Relaxed structures from a DFT study of one Re atom on free-standing monolayer 1H-WS2 with two neighbouring empty S columns

They can include metastable forms and reference structures, such as a clean host or a free molecule. Learned potentials proposed many of the starting structures, and made any amorphous part.

A slab (ReS50W27, net moment 1 μB), relaxed in r2SCAN+rVV10:
78
Lattice="14.2655 8.2362 0 -14.2655 8.2362 0 0 0 17" pbc="T T F"
S -5.558 4.133 6.932
S -2.354 4.198 6.863
S -10.399 6.874 6.926
S -7.17 6.895 6.927
S -3.975 6.924 6.911
S -0.781 6.873 6.936
S -8.775 9.624 6.947
S 0.81 9.614 6.932
S 3.969 9.604 6.944
S -5.557 9.662 6.927
S -2.356 9.661 6.918
S -3.906 12.425 6.94
S -0.689 12.442 6.919
S 2.368 12.408 6.91
S 5.539 12.361 6.937
S 0.717 3.966 7.007
S 3.916 4.081 6.967
S 7.14 4.154 6.957
S 2.368 6.819 6.957
S 5.561 6.866 6.967
S 8.788 6.915 6.988
S 12.058 6.999 6.968
S -12.082 9.485 7.001
S 7.161 9.622 6.961
S 10.374 9.631 6.981
W -0.413 15.83 8.429
W 3.888 2.245 8.519
W -2.366 2.439 8.495
W -0.822 5.039 8.508
W 2.33 4.98 8.525
W 5.53 5.027 8.518
W -7.145 5.062 8.489
W -3.971 5.091 8.465
W 8.758 5.072 8.516
W -12.003 7.63 8.506
W -8.766 7.794 8.498
W -5.566 7.822 8.479
W -2.376 7.822 8.479
W 0.795 7.783 8.501
W 3.956 7.772 8.514
W 7.159 7.797 8.531
W -7.151 10.546 8.497
W 2.38 10.544 8.492
W 5.552 10.533 8.507
W -3.941 10.571 8.484
W -0.757 10.567 8.484
W 8.742 10.56 8.521
W -2.26 13.335 8.475
W 3.937 13.288 8.495
W 0.874 13.393 8.476
W 0.635 2.158 8.627
W 10.372 7.827 8.575
Re -1.271 0.873 10.012
S -5.549 4.175 10.047
S -7.155 6.897 10.047
S -3.974 6.918 10.036
S -5.544 9.65 10.043
S -2.356 9.657 10.042
S -3.881 12.404 10.042
S -0.692 12.439 10.041
S 0.718 4.037 10.105
S 3.925 4.082 10.073
S 7.144 4.134 10.064
S -2.412 4.191 10.07
S 2.36 6.84 10.07
S -10.384 6.86 10.077
S -0.804 6.893 10.056
S 5.547 6.864 10.076
S 8.752 6.883 10.097
S -12.003 9.485 10.097
S -8.753 9.616 10.058
S 0.801 9.627 10.052
S 3.956 9.62 10.064
S 7.147 9.638 10.081
S 10.372 9.661 10.137
S 2.35 12.413 10.059
S 5.541 12.375 10.055
S -2.208 15.144 10.119

A slab (ReS50W27, net moment 1 μB), relaxed in r2SCAN+rVV10:
78
Lattice="14.2655 8.2362 0 -14.2655 8.2362 0 0 0 17" pbc="T T F"
S 11.913 6.927 6.814
S -10.229 6.798 6.857
S -7.08 6.873 6.941
S 8.694 6.881 6.94
S 10.361 9.647 6.931
S 2.206 1.296 6.99
S 0.734 3.996 7.01
S -5.522 4.132 6.952
S -2.336 4.052 6.973
S 3.914 4.063 7.003
S 7.116 4.136 6.97
S 2.349 6.829 7.008
S -3.916 6.878 6.965
S -0.779 6.855 7.002
S 5.511 6.858 6.983
S -8.755 9.636 6.958
S -5.524 9.645 6.966
S 3.935 9.629 6.992
S 7.133 9.615 6.96
S -2.336 9.669 6.993
S 0.794 9.656 7.01
S 5.563 12.345 6.97
S -3.928 12.408 6.973
S -0.709 12.519 7.038
S 2.336 12.486 7.032
W 13.235 8.087 8.377
W -2.314 2.199 8.519
W -7.105 5.042 8.515
W -3.939 5.031 8.524
W 5.519 5.019 8.543
W 8.72 5.066 8.519
W -11.737 7.687 8.479
W -8.681 7.781 8.485
W -5.512 7.798 8.517
W -2.357 7.807 8.544
W 7.125 7.785 8.523
W 10.301 7.812 8.472
W -10.369 10.458 8.543
W -7.138 10.537 8.521
W 5.555 10.525 8.536
W 8.735 10.54 8.512
W -3.942 10.576 8.535
W 4.007 13.304 8.539
W -2.353 13.379 8.532
W 0.598 2.193 8.583
W -0.795 4.988 8.558
W 2.332 4.971 8.567
W 0.788 7.791 8.562
W 3.939 7.779 8.552
W -0.772 10.615 8.563
W 2.374 10.584 8.558
W 0.803 13.466 8.664
Re 0.675 15.741 9.956
S -2.367 4.032 10.091
S 0.729 4.012 10.137
S -5.528 4.128 10.079
S 3.93 4.055 10.104
S 7.134 4.129 10.085
S 2.359 6.836 10.116
S -10.222 6.879 10.092
S -7.099 6.881 10.068
S -3.94 6.871 10.09
S -0.796 6.858 10.11
S 5.538 6.861 10.096
S 8.734 6.896 10.073
S 11.974 7.05 10.059
S -8.728 9.597 10.068
S -5.535 9.636 10.08
S 3.957 9.629 10.107
S 7.155 9.615 10.085
S 10.351 9.619 10.075
S -2.36 9.663 10.104
S 0.795 9.655 10.115
S -3.942 12.427 10.087
S 2.372 12.449 10.13
S 5.586 12.358 10.093
S -0.779 12.498 10.142
S -12.107 9.463 10.186

A slab (ReS50W27, net moment 1 μB), relaxed in r2SCAN+rVV10:
78
Lattice="14.2655 8.2362 0 -14.2655 8.2362 0 0 0 17" pbc="T T F"
S -2.363 4.103 6.941
S 2.369 6.816 6.939
S 5.57 6.826 6.938
S 8.773 6.886 6.939
S 12.046 6.998 6.923
S 0.791 9.589 6.942
S 4.005 9.556 6.924
S 7.163 9.608 6.934
S 10.368 9.678 6.932
S 2.491 12.306 6.859
S 0.736 4.035 6.953
S 3.928 4.058 6.959
S -5.546 4.152 6.957
S -10.463 6.856 7.03
S -7.174 6.888 6.977
S -3.97 6.891 6.967
S -0.808 6.853 6.962
S -12.116 9.475 7.01
S -8.786 9.587 6.982
S -5.537 9.638 6.982
S -2.349 9.645 6.98
S -7.108 12.347 6.965
S -3.873 12.419 6.993
S -0.728 12.427 6.979
S 5.567 12.359 6.958
W 13.341 8.32 8.422
W 3.864 2.238 8.527
W -2.319 2.301 8.512
W 0.611 2.252 8.526
W -7.133 5.046 8.526
W -3.959 5.05 8.52
W -0.807 5.006 8.523
W 2.352 4.99 8.511
W 5.544 5.003 8.507
W 8.764 5.066 8.519
W 3.976 7.735 8.494
W -8.788 7.763 8.541
W -5.56 7.797 8.534
W -2.376 7.797 8.53
W 0.798 7.755 8.507
W 7.161 7.775 8.497
W 10.36 7.854 8.485
W -7.154 10.522 8.528
W -0.743 10.547 8.531
W 2.422 10.468 8.476
W 5.572 10.503 8.5
W 8.733 10.55 8.505
W -3.929 10.569 8.542
W 0.981 13.154 8.489
W 3.959 13.224 8.53
W -2.29 13.367 8.566
W -12.077 7.676 8.664
Re 0.152 14.938 9.862
S 2.189 1.329 10.114
S -5.542 4.134 10.078
S -2.364 4.088 10.096
S 0.741 4.055 10.093
S 3.935 4.078 10.066
S 7.148 4.128 10.071
S -10.403 6.837 10.128
S 2.381 6.826 10.064
S 5.568 6.839 10.057
S -7.164 6.878 10.092
S -3.965 6.88 10.09
S -0.79 6.857 10.077
S 8.771 6.908 10.058
S 12.008 7.068 10.102
S -8.782 9.603 10.08
S -5.547 9.638 10.088
S -2.343 9.64 10.094
S 0.831 9.584 10.062
S 3.993 9.558 10.055
S 7.159 9.601 10.064
S 10.359 9.663 10.068
S 2.437 12.258 10.095
S 5.569 12.327 10.082
S -3.908 12.42 10.094
S -0.704 12.443 10.141

A slab (ReS50W27, net moment 3 μB), relaxed in r2SCAN+rVV10:
78
Lattice="14.2655 8.2362 0 -14.2655 8.2362 0 0 0 17" pbc="T T F"
S -13.07 8.868 6.666
S 11.88 6.908 6.895
S -2.359 4.103 7.004
S -5.558 4.156 7.023
S -3.952 6.896 7.028
S 8.744 6.91 7.05
S -10.327 6.976 7.046
S -5.539 9.645 7.044
S -2.346 9.631 7.025
S 0.809 9.601 7.032
S 3.942 9.616 7.028
S 7.122 9.631 7.023
S 10.326 9.64 7.023
S -3.932 12.391 7.021
S -0.727 12.421 6.976
S 5.532 12.393 7.016
S 2.335 12.453 7.006
S 0.795 3.911 7.138
S 3.932 4.03 7.123
S 7.144 4.146 7.061
S -0.771 6.822 7.053
S 2.374 6.79 7.072
S -7.147 6.92 7.051
S 5.54 6.86 7.055
S -8.764 9.626 7.096
W -0.312 15.799 7.769
W -2.298 13.334 8.535
W 0.789 13.452 8.518
W -2.438 2.309 8.623
W -0.812 4.972 8.616
W 5.552 5.037 8.631
W -7.144 5.068 8.585
W -3.967 5.058 8.58
W 8.758 5.077 8.6
W -8.73 7.807 8.645
W -5.532 7.812 8.602
W -2.356 7.79 8.593
W 0.802 7.762 8.608
W 3.95 7.78 8.608
W 7.138 7.807 8.601
W 10.33 7.847 8.621
W -11.822 7.899 8.643
W -7.114 10.55 8.622
W -3.925 10.562 8.588
W -0.756 10.568 8.571
W 2.366 10.571 8.58
W 5.529 10.551 8.578
W 8.699 10.562 8.587
W 3.94 13.329 8.569
W 0.93 2.022 8.702
W 2.366 4.956 8.659
W -10.287 10.474 8.726
Re -0.983 0.599 9.604
S -5.562 4.157 10.144
S -2.332 9.648 10.143
S 0.804 9.637 10.141
S 3.941 9.645 10.146
S -3.878 12.416 10.13
S 5.52 12.387 10.13
S -0.703 12.481 10.096
S 2.333 12.471 10.116
S 0.746 3.97 10.196
S -2.398 4.104 10.174
S 3.982 4.116 10.234
S 7.175 4.156 10.172
S -0.786 6.84 10.158
S 2.37 6.84 10.179
S -10.339 6.855 10.199
S -7.117 6.882 10.169
S -3.947 6.885 10.155
S 5.552 6.889 10.171
S 8.742 6.909 10.164
S 11.969 6.931 10.19
S -8.671 9.635 10.238
S -5.503 9.646 10.164
S 7.115 9.649 10.151
S 10.276 9.661 10.201
S -11.85 9.541 10.334

A slab (ReS50W27, net moment 3 μB), relaxed in r2SCAN+rVV10:
78
Lattice="14.2655 8.2362 0 -14.2655 8.2362 0 0 0 17" pbc="T T F"
S 1.086 0.694 6.755
S 11.956 7.054 6.924
S -0.704 12.514 6.923
S -2.365 4.095 7.041
S -3.974 6.904 7.043
S -0.786 6.859 7.045
S 0.827 9.613 7.049
S -2.347 9.664 7.025
S 10.346 9.692 7.038
S 2.431 12.325 7.037
S -3.915 12.444 7.027
W 0.12 14.976 6.991
S 0.775 3.982 7.074
S 3.932 4.055 7.11
S 7.139 4.148 7.08
S -5.552 4.172 7.052
S 2.382 6.82 7.077
S -10.447 6.926 7.064
S -7.19 6.925 7.072
S 5.559 6.858 7.08
S 8.755 6.93 7.059
S -8.815 9.638 7.106
S 3.984 9.591 7.069
S 7.147 9.634 7.06
S -5.554 9.665 7.056
S 5.56 12.377 7.055
Re 13.313 8.316 8.509
W -2.273 13.414 8.525
W 0.549 2.174 8.624
W -2.333 2.298 8.614
W -0.798 5.003 8.601
W 2.356 4.976 8.643
W 5.543 5.036 8.648
W -7.139 5.078 8.616
W -3.959 5.069 8.61
W 8.765 5.096 8.608
W -12.141 7.544 8.579
W -8.806 7.815 8.642
W -5.559 7.828 8.611
W -2.37 7.817 8.59
W 0.794 7.779 8.609
W 3.971 7.765 8.636
W 7.16 7.807 8.628
W 10.372 7.875 8.605
W -7.144 10.549 8.634
W 2.405 10.512 8.634
W 5.562 10.539 8.625
W -3.921 10.601 8.585
W -0.744 10.594 8.571
W 8.729 10.576 8.613
W 0.952 13.242 8.622
W 3.959 13.284 8.613
W 3.93 2.289 8.723
S 12.135 7.095 10.109
S -12.097 9.474 10.062
S -2.332 9.678 10.134
S -3.849 12.469 10.119
S -0.722 12.483 10.126
S 0.721 4.024 10.186
S -2.361 4.114 10.183
S 3.944 4.122 10.24
S -5.545 4.172 10.173
S 7.176 4.153 10.182
S 2.357 6.841 10.183
S -10.468 6.857 10.185
S -7.17 6.915 10.174
S -3.958 6.913 10.162
S -0.802 6.865 10.153
S 5.571 6.874 10.198
S 8.794 6.922 10.175
S -8.735 9.622 10.233
S 0.779 9.63 10.163
S 3.985 9.6 10.195
S 7.158 9.641 10.187
S -5.511 9.671 10.163
S 10.362 9.684 10.181
S 2.469 12.362 10.244
S 5.559 12.386 10.177

A slab (ReS50W27, net moment 3 μB), relaxed in r2SCAN+rVV10:
78
Lattice="14.2655 8.2362 0 -14.2655 8.2362 0 0 0 17" pbc="T T F"
S 2.049 1.253 6.779
S -5.541 4.089 6.933
S -2.327 4.073 6.901
S 0.822 4.149 6.944
S 3.936 4.107 6.948
S -7.212 6.848 6.926
S -3.985 6.831 6.927
S -0.79 6.868 6.938
S 5.585 6.857 6.944
S -8.813 9.592 6.927
S -5.58 9.581 6.927
S -2.387 9.586 6.934
S 0.807 9.584 6.948
S 3.98 9.604 6.943
S 7.185 9.598 6.936
S 10.449 9.56 6.911
S -7.127 12.344 6.932
S -3.94 12.332 6.946
S -0.784 12.323 6.948
S 2.311 12.364 6.947
S 5.502 12.358 6.945
S -10.514 6.88 6.96
S 2.403 6.861 6.955
S 8.824 6.856 6.954
S -2.105 15.086 7.012
W -0.397 0.782 7.148
W -2.193 2.259 8.404
W 3.851 2.27 8.48
W 0.769 2.413 8.538
W -7.157 5.019 8.486
W -3.944 4.994 8.485
W -0.778 5.036 8.498
W 2.39 5.045 8.536
W 5.553 5.016 8.495
W -5.595 7.745 8.481
W -12.172 7.81 8.485
W -8.832 7.766 8.48
W -2.4 7.759 8.491
W 0.803 7.766 8.512
W 3.994 7.778 8.51
W 7.194 7.767 8.494
W 10.459 7.76 8.507
W -7.177 10.5 8.477
W -3.981 10.491 8.497
W -0.794 10.473 8.511
W 2.381 10.506 8.51
W 5.568 10.517 8.498
W 8.799 10.494 8.482
W -5.518 13.245 8.501
W 0.708 13.256 8.528
W 3.874 13.278 8.501
W -2.367 13.206 8.556
Re -0.507 15.395 8.749
S -5.534 4.089 10.036
S -2.312 4.053 10.039
S -3.992 6.825 10.042
S -10.509 6.896 10.026
S -7.211 6.854 10.037
S 8.807 6.865 10.042
S -8.809 9.599 10.023
S -5.596 9.572 10.041
S 7.198 9.602 10.047
S 10.502 9.603 10.015
S -7.133 12.326 10.048
S 5.515 12.362 10.045
S 2.228 1.319 10.078
S 3.963 4.073 10.061
S 0.752 4.188 10.15
S -0.81 6.863 10.058
S 2.405 6.877 10.084
S 5.596 6.851 10.057
S -2.401 9.571 10.067
S 0.805 9.582 10.074
S 3.992 9.609 10.07
S -3.982 12.298 10.086
S -0.777 12.293 10.115
S 2.321 12.366 10.084
S -2.278 15.024 10.221

A slab (ReS50W27, net moment 3 μB), relaxed in r2SCAN+rVV10:
78
Lattice="14.2655 8.2362 0 -14.2655 8.2362 0 0 0 17" pbc="T T F"
S -2.348 4.061 6.823
S 0.779 4.085 6.817
S -2.337 15.088 6.789
S 2.246 1.314 6.869
S -5.556 4.111 6.877
S 3.965 4.103 6.865
S -3.974 6.845 6.871
S 2.391 6.849 6.862
S -10.442 6.876 6.925
S -7.178 6.859 6.889
S -0.795 6.851 6.857
S 5.576 6.86 6.877
S 8.772 6.874 6.898
S -8.754 9.59 6.885
S -5.553 9.599 6.887
S -2.371 9.605 6.877
S 0.801 9.6 6.874
S 3.979 9.608 6.876
S 7.166 9.614 6.879
S 10.407 9.608 6.86
S -7.109 12.35 6.885
S -3.913 12.365 6.914
S -0.764 12.384 6.916
S 2.357 12.384 6.872
S 5.515 12.37 6.902
W 13.596 8.338 7.699
W -2.206 2.262 8.353
W 0.672 2.317 8.363
W 3.914 2.281 8.424
W -7.145 5.031 8.449
W -3.949 5 8.423
W -0.788 4.993 8.405
W 2.372 5.011 8.419
W 5.555 5.025 8.433
W -5.564 7.76 8.441
W -2.38 7.76 8.427
W 0.8 7.755 8.422
W 3.976 7.769 8.432
W 7.166 7.783 8.441
W 10.409 7.792 8.429
W -7.147 10.513 8.442
W -3.954 10.511 8.45
W -0.781 10.498 8.45
W 2.382 10.515 8.433
W 5.56 10.521 8.446
W 8.77 10.521 8.431
W -12.026 7.805 8.51
W -8.779 7.769 8.451
W -5.515 13.27 8.453
W -2.331 13.277 8.511
W 0.775 13.264 8.488
W 3.902 13.279 8.466
Re -0.189 15.305 9.487
S 2.244 1.388 9.994
S -2.324 4.03 9.969
S -5.529 4.105 9.993
S 0.756 4.063 9.992
S 3.952 4.104 9.984
S -3.961 6.83 9.989
S -0.791 6.829 9.975
S 2.382 6.837 9.986
S -10.422 6.891 10.031
S -7.167 6.862 10.008
S 5.568 6.858 9.994
S 8.776 6.89 9.989
S -8.765 9.608 9.995
S -5.559 9.592 10.002
S -2.371 9.578 10.007
S 0.809 9.572 9.994
S 3.973 9.597 10
S 7.179 9.613 10
S 10.471 9.618 9.953
S -3.952 12.329 10.023
S -7.126 12.35 10.001
S 2.334 12.352 10.029
S 5.529 12.356 10.008
S -0.761 12.31 10.07
S -2.42 15.04 10.211

A slab (ReS50W27, net moment 3 μB), relaxed in r2SCAN+rVV10:
78
Lattice="14.2655 8.2362 0 -14.2655 8.2362 0 0 0 17" pbc="T T F"
S 2.166 1.324 6.909
S 0.724 4.038 6.936
S -5.567 4.148 6.93
S -2.381 4.089 6.916
S 3.915 4.096 6.939
S 7.127 4.142 6.931
S 2.359 6.838 6.942
S -10.451 6.863 6.912
S -7.197 6.892 6.925
S -3.988 6.886 6.918
S -0.809 6.86 6.931
S 5.547 6.862 6.946
S 8.758 6.92 6.94
S 12.021 7.072 6.899
S -8.799 9.613 6.931
S -5.568 9.646 6.918
S -2.368 9.647 6.909
S 0.805 9.604 6.942
S 7.137 9.621 6.94
S 10.344 9.669 6.928
S 2.392 12.316 6.924
S -3.927 12.431 6.907
S 5.534 12.352 6.933
S -0.73 12.459 6.863
S 3.963 9.589 6.951
W 0.176 15.019 6.991
W -12.109 7.696 8.419
W -2.302 13.373 8.44
W 0.614 2.226 8.505
W -2.333 2.287 8.488
W 3.859 2.261 8.485
W -0.824 5.009 8.489
W 2.333 5 8.501
W 5.526 5.024 8.495
W -7.159 5.059 8.487
W -3.98 5.054 8.487
W 8.746 5.078 8.48
W -8.816 7.783 8.482
W -5.582 7.808 8.475
W -2.396 7.805 8.475
W 0.776 7.77 8.497
W 3.953 7.759 8.509
W 7.148 7.792 8.503
W 10.363 7.856 8.506
Re 13.339 8.362 8.483
W -7.171 10.537 8.477
W 2.388 10.506 8.525
W 5.546 10.522 8.506
W -3.951 10.58 8.462
W -0.774 10.564 8.469
W 8.719 10.559 8.497
W 0.903 13.223 8.514
W 3.929 13.254 8.492
S 2.173 1.288 10.023
S 3.919 4.084 10.049
S 7.141 4.131 10.037
S -10.475 6.864 10.022
S -7.195 6.901 10.036
S -3.989 6.898 10.039
S -0.827 6.863 10.044
S 12.098 7.047 10.02
S -8.795 9.611 10.033
S -5.556 9.651 10.025
S -2.374 9.656 10.024
S -3.895 12.435 10.009
S -0.76 12.443 10.031
S 0.718 4.045 10.062
S -2.384 4.099 10.06
S -5.566 4.158 10.051
S 2.349 6.836 10.065
S 5.554 6.85 10.061
S 8.77 6.9 10.057
S 0.766 9.612 10.056
S 3.971 9.584 10.077
S 7.145 9.622 10.067
S 10.358 9.673 10.066
S 2.437 12.346 10.137
S 5.54 12.372 10.056

A slab (S50W27), relaxed in r2SCAN+rVV10:
77
Lattice="14.2655 8.2362 0 -14.2655 8.2362 0 0 0 17" pbc="T T F"
S 0.724 4.037 6.934
S -10.405 6.827 6.937
S 12.167 7.063 6.912
S -13.118 8.857 6.872
S 3.907 4.02 7.01
S -5.543 4.133 6.979
S -2.367 4.102 6.968
S 7.152 4.133 6.973
S 2.378 6.809 6.987
S 5.578 6.844 6.977
S -7.18 6.889 6.986
S -3.973 6.893 6.969
S -0.799 6.879 6.971
S 8.833 6.917 6.978
S -8.828 9.611 7.006
S -5.55 9.646 6.971
S 0.807 9.607 6.976
S 3.986 9.582 6.977
S 7.187 9.607 6.977
S -2.349 9.661 6.962
S 10.434 9.665 6.966
S 5.567 12.335 6.976
S -3.871 12.437 6.965
S 2.395 12.362 6.958
S -0.659 12.468 6.989
W 13.654 8.167 8.426
W -2.267 2.313 8.539
W 0.447 2.303 8.512
W -7.137 5.04 8.541
W -0.813 5.034 8.532
W 2.337 4.955 8.542
W 5.543 5.008 8.528
W -3.965 5.057 8.534
W 8.783 5.074 8.515
W -12.06 7.398 8.494
W 3.98 7.747 8.536
W -8.801 7.792 8.542
W -5.563 7.809 8.53
W -2.38 7.818 8.526
W 0.795 7.77 8.535
W 7.194 7.779 8.529
W 10.489 7.858 8.515
W -7.156 10.534 8.526
W 2.398 10.505 8.538
W 5.581 10.503 8.538
W 8.777 10.536 8.538
W -3.927 10.583 8.517
W -0.754 10.571 8.53
W 3.972 13.238 8.541
W -2.234 13.399 8.495
W 0.963 13.358 8.545
W -10.412 10.459 8.595
S -12.232 9.394 9.915
S -2.045 15.285 10.017
S 0.708 4.049 10.128
S -5.537 4.133 10.096
S -2.369 4.109 10.104
S 3.932 4.051 10.103
S 7.164 4.136 10.073
S -10.413 6.834 10.114
S 2.376 6.817 10.088
S 5.586 6.841 10.087
S -7.17 6.892 10.086
S -3.97 6.9 10.091
S -0.805 6.882 10.091
S 8.848 6.909 10.061
S -8.785 9.617 10.105
S 0.801 9.61 10.091
S 3.987 9.58 10.098
S 7.189 9.599 10.095
S 10.443 9.646 10.108
S -5.54 9.657 10.077
S -2.357 9.665 10.085
S 5.569 12.334 10.107
S -3.855 12.446 10.05
S 2.39 12.351 10.122
S -0.689 12.473 10.086
